| Formula | System | Theory | Remark | Integrated absorption intensity A gained per cell, as for one IR line of equal height [km/mol] |
|---|---|---|---|---|
| hydroxylated α-cristobalite SiO2(101) (single silanols, 4.9 OH/nm²) | gain peak (mostly the symmetric C-H stretch of CH3 bonded to O) in the infrared difference spectrum (after less before, reacting groups only, field normal to the surface, 20 cm-1 line width) of the step Hf-O-H* + Ti(OMe)4 → Hf-O-Ti(OMe)3* + MeOH (earlier: HfCl4 binds at O-H and loses Cl as HCl, then H2O replaces the grafted group's Cl with OH, releasing HCl (three times)), A_cell = 1.6 nm² | r²SCAN+rVV10 | not checked against measurements; the product may have lower forms | 41 |
| Ru(0001), with a quarter layer of O in hcp hollows (2×2) | gain peak (mostly the rock of CH3 bonded to N; the highest in wavenumber of 3 such) in the infrared difference spectrum (after less before, reacting groups only, field normal to the surface, 20 cm-1 line width) of the step Ti(NMe2)4 → Ti(NMe2)3* + NMe2*, 1.0 nm² cell | r²SCAN+rVV10 | not checked against measurements; the product may have lower forms | 5.3 |